DFT results

crystal & symmetry & functional & result \\
\hline
MgPdPt$_{4}$Sb & P4/mmm, no. 123 & r2SCAN & mean atomic volume 16.9 Å3/atom \\
Cs2MgGeTe4 & I-42m & r2SCAN+rVV10 & conduction-band effective mass 0.51 mₑ \\